ZnTe (F-43m) with Ga on 1.56% of the Zn sites (2.8×10²⁰ cm⁻³), periodic array of neutral dopants, at the undoped r2SCAN+rVV10 lattice, no spin-orbit coupling | LAK on r2SCAN geometries (remark: not checked against measurements) | calculated mean energy of the majority-spin Ga s level in the gap (above the valence band edge): 1.60 eV | calculated bottom of the majority-spin Ga s level in the gap (above the valence band edge): 1.37 eV | calculated top of the majority-spin Ga s level in the gap (above the valence band edge): 1.66 eV | filling of the majority-spin Ga s level in the gap: 100 % | share on Ga of the majority-spin Ga s level in the gap: 30 %
cubic diamond (C), Pt at a substitutional site, net spin moment: 1 μB for charge +1, 0 μB for charge 0 | DFT-r2SCAN (remark: the spin is unsure; a lower electronic state was found; such energies were too low in their lab check) | vertical emission energy if radiative (electron capture at charge +1): 1.97 eV | vertical photoionization energy (electron release from charge 0): 2.59 eV | vertical emission energy if radiative (hole capture at charge 0): 1.77 eV | vertical photoionization energy (hole release from charge +1): 2.39 eV
Al3Hf (space group I4/mmm), free-standing 1.11 nm thick (001) film, D022 structure, 5 atomic layers, both faces Al-terminated, 300 K, current along [110] | DFT-r2SCAN (remark: not checked against measurements) | ballistic conductance per width: 6.60 G₀/nm | ballistic conductance per cross-sectional area: 0.462 ×10¹⁵ S/m² | ratio to the bulk's ballistic conductance per area: 0.993 | ratio to the bulk's conductivity (at the same constant relaxation time): 0.672
single Al adatom at an Co-substituted B-type step of Al(111), with every second edge atom replaced by Co | transition-state theory on RPBE with PBEsol's prefactor (remark: the same calculation in r2SCAN+rVV10 missed its lab check on barriers; the adatom is metastable, as it's lower once it enters or rearranges the surface; the adatom is partly embedded, or the surface buckles under it; the clean slab's structure differs between functionals; the added element's arrangement is assumed) | rate per path of hopping along the step's foot (25 °C): 0.18 s⁻¹ | rate per path of hopping along the step's foot (100 °C): 90 s⁻¹ | rate per path of hopping along the step's foot (250 °C): 110000 s⁻¹ | rate per path of hopping along the step's foot (400 °C): 5.7e+06 s⁻¹
reaction Al(CH3)2Cl* → Al(CH3)Cl* + CH3* on Al-terminated γ-TiAl(110) precovered with 17.5 Al per nm², A = 1.37 nm² | r2SCAN+rVV10//rev-vdW-DF2 (remark: the same calculation in rev-vdW-DF2 missed its lab check on clean surfaces' barriers; the barrier may be too high, as the path starts above the reactants' lowest state; the slab's lower magnetic state isn't used) | energy of the transition state relative to the gas-phase reactant: -0.65 eV | energy of the transition state less that on the clean surface, both relative to the gas: 0.73 eV
a shorted capacitor of polar (Pca21) Hf0.5Zr0.5O2 (001) between O-ended RuO2(100) electrodes, 8 cation planes thick, ordered alloy, rutile RuO2 strained to fit the film, abrupt single-domain model, polarization counted from cubic fluorite, with 1/2 N added for each outermost cation at its top interface, polarized toward the top interface, at the interface that the polarization points toward | r2SCAN+rVV10 (remark: not checked against measurements; the film reconstructed here) | areal density of contacts from the film's Zr to the electrode's O: 6.3 per nm² | shortest length of contacts from the film's Zr to the electrode's O: 2.09 Å | mean length of contacts from the film's Zr to the electrode's O: 2.21 Å | areal density of contacts from the film's Hf to the electrode's O: 3.8 per nm² | shortest length of contacts from the film's Hf to the electrode's O: 2.10 Å | mean length of contacts from the film's Hf to the electrode's O: 2.17 Å
zinc blende GaP (space group F4̄3m), pair made of N substituting for P and O substituting for P, charge 0, spin 1/2, about Cs symmetry, nucleus: O with 3 Ga at 1.98 to 2.00 Å, part of the defect, 3.08 Å from the atom with the most spin | PBEsol on HSE06 geometries | isotropic ¹⁷O hyperfine coupling a: -102 MHz | axial ¹⁷O hyperfine coupling b (A∥ = a + 2b): -5.04 MHz | quadrupole coupling eQVzz/h of ¹⁷O: 6.40 MHz | net spin on the atom (in its Voronoi cell): 0.073 electrons
aqueous Si-N bond scission in Si(OSiH₃)₂(NH₂)-NHSiH₃, a silicon oxynitride cluster, by HF in the presence of HCl, 3 additional explicit water molecules, 1 M preassociated etchant, associative pathway | ωB97M-V/SMD//B3LYP-D4 (remark: this method missed its lab check) | Gibbs energy of the third intermediate relative to the separated reactants (adduct, 25 °C): -80.3 kJ/mol | Gibbs energy of the fourth transition state relative to the separated reactants (Si-N breaks, 25 °C): -46.6 kJ/mol | Gibbs energy of the product complex relative to the separated reactants (25 °C): -107.3 kJ/mol
non-crystalline In–Ga–Zn oxide with [In]:[Ga]:[Zn] = 4:1:1, In atom (bonded to 4 O and 1 H; to 5 O without the defect; 2.14 Å from the defect) at an O vacancy holding two H (charge +2; as one H on metal and a hydroxyl; the missing O was bonded to 3 In; nearest metals In at 2.1 Å, In at 2.1 Å, In at 2.2 Å, In at 3.0 Å and In at 3.5 Å) | HSE06 on r2SCAN geometries (remark: such values missed their lab check, which had only other elements; a learned potential made the glass; the structure isn't a minimum in HSE06) | quadrupole coupling C_Q of ¹¹⁵In: 428 MHz
a free-standing (-111) film of 6 cation layers cut from monoclinic (P21/c) Hf0.5Zr0.5O2, Hf and Zr in alternate planes, with 2 H2O taken up on each face, doped with 1 Si for Hf per 44 Å² cell, dopants in the middle layers | LDA on r2SCAN+rVV10 geometries (remark: not checked against measurements; sensitive to the arrangement of H; its sign can depend on which middle layer the dopants took) | change on doping in the vacuum-level step (face with the higher vacuum level before doping minus face with the lower vacuum level before doping): -0.43 eV
amorphous In-Ga-Zn oxide (In:Ga:Zn = 3:2:1), O atom (neighbours In at 2.09 Å (which has 6 O), In at 2.20 Å (6 O), In at 2.23 Å (6 O), In at 2.53 Å (5 O); 2.5 Å from the defect) at an O vacancy holding two H (charge 0; as two H on metals; the missing O was bonded to 2 In and 1 Ga; nearest metals Ga at 2.0 Å, In at 2.0 Å, In at 2.2 Å, Ga at 3.2 Å and Ga at 3.4 Å) | HSE06 ΔSCF on r2SCAN geometries (remark: not checked against measurements; a learned potential made the glass) | core-level O 1s binding-energy shift (relative to its element's mean in the defect-free film): -0.73 eV
ordered Hf₀.₅Zr₀.₅O₂ (space group Pc), pair made of Al substituting for Zr and W substituting for Hf, polar orthorhombic phase, Hf and Zr in alternate (001) planes, charge -2, spin 3/2, about C1 symmetry, nucleus: O with 1 Hf at 2.10 Å, 1 W at 2.10 Å and 1 Zr at 2.11 Å, 2.1 Å from the atom with the most spin | r2SCAN on HSE06 geometries | net spin on the atom (in its Voronoi cell): 0.088 electrons
rhombohedral BaTiO3 (space group R3m), Ta on Ba's site, with the pure elements as reservoirs | r2SCAN with HSE06 band edges (remark: not checked against measurements) | formation energy with Fermi level in mid gap: 0.82 eV | most stable charge with Fermi level in mid gap: 3 e
hydroxylated (0001) surface of α-Al₂O₃ with a bridging OH density of 15.3 nm⁻², reaction O-H* + MgCp2 → O-Mg(C5H5)* + CpH (first ligand exchange), surface supercell of 1.37 nm² | r2SCAN+rVV10 (remark: this method missed its lab check on barriers; a higher saddle may lie on the way; the path ends above the lowest product, and the step's own rise may be far lower) | overall barrier (largest rise from any state to a later one, desorption included): 0.98 eV
aqueous [Pb(C2H5O7P2)(H2O)3]⁻, roughly square pyramidal, singlet, ligand bound by 2 phosphoryl O, protonated at alcohol O and phosphoryl O; ligand, in any protonation state: 1-hydroxyethane-1,1-diphosphonate | ωB97M-V/SMD//B3LYP-D4 with no outer waters | lowest Wiberg bond order from Pb to the ligand's phosphoryl O: 0.34 | highest Wiberg bond order from Pb to the ligand's phosphoryl O: 0.37 | lowest Wiberg bond order from Pb to water: 0.12 | highest Wiberg bond order from Pb to water: 0.20
Si(100)-(2×1), with one H on each dimer atom, reaction Si-H* + AlH3(NMe3) → Si-AlH2(NMe3)* + H2 (ligand exchange on a hydrogen-ended surface), 1.18 nm² cell | rev-vdW-DF2//r2SCAN+rVV10 (remark: not checked against measurements) | adsorption energy before reaction (negative if bound): -0.45 eV | reaction energy (from the separated reactants to the separated products): -0.65 eV | reaction energy (from the separated reactants to the adsorbed products, before desorption): -0.55 eV